First-principles data

| compound | system | functional | remark | result |
|---|---|---|---|---|
| non-crystalline InGaZnO₄ formed by cooling at 3 kelvin per picosecond | H atom (neighbours Zn at 1.61 Å (which has 3 O), Zn at 1.92 Å (4 O); nearest O at 2.48 and 2.51 Å) at interstitial H (charge -1; as H on metal; nearest metals Zn at 1.6 Å, Zn at 1.9 Å, In at 2.5 Å, Zn at 2.7 Å and In at 2.8 Å) | LAK on r2SCAN geometries | such values missed their lab check, which had only other elements; a learned potential made the glass; usually not the lowest form at this charge; includes a lasting rearrangement of the glass | C_Q(²H) 0.056 MHz; asymmetry η_Q of the quadrupole coupling tensor 0.16 |
| cyclo-C(CH₂)CHCHCHCH adsorbed on Ir(211) | - | rev-vdW-DF2 | - | adsorption zero-point energy difference, adsorbed minus free state 0.04 eV; net charge of the adsorbed species by Bader analysis -0.10 e; work function change upon adsorption at one adsorbate per 1.09 nm² -0.95 eV; highest adsorbate normal-mode frequency (harmonic approximation) 3119 cm^-1 |
| amorphous In-Ga-Zn-O (In:Ga:Zn = 1:2:1) | O atom (bonded to 1 In and 2 Ga; 3.43 Å from the defect) at an O vacancy (charge +2; the missing O was bonded to 2 In and 1 Ga; nearest metals In at 2.4 Å, Ga at 2.6 Å, Ga at 2.8 Å, In at 3.0 Å and Ga at 3.2 Å) | r2SCAN | such values missed their lab check; a learned potential made the glass | ¹⁷O quadrupolar coupling constant C_Q 4.50 MHz; asymmetry η_Q of the quadrupole coupling tensor 0.59 |
| amorphous In-Zn-O with In:Zn = 1:1 | Zn atom (bonded to 4 O; to 5 O without the defect; 3.81 Å from the defect) at an O vacancy holding one H (charge +1; as H on metal; the missing O was bonded to 1 In and 3 Zn; nearest metals Zn at 1.7 Å, In at 2.2 Å, Zn at 2.4 Å, Zn at 2.5 Å and In at 3.3 Å) | r2SCAN | not checked against measurements; a learned potential made the glass; without the cell's charged background, about 0.2 eV higher per unit of positive charge; with the core hole its sign may differ | initial-state Zn 1s core-level binding energy shift relative to the Zn average in the defect-free film -0.05 eV; initial-state Zn 1s core-level shift (CLS) from the same atom's binding energy in the pristine structure 0.22 eV |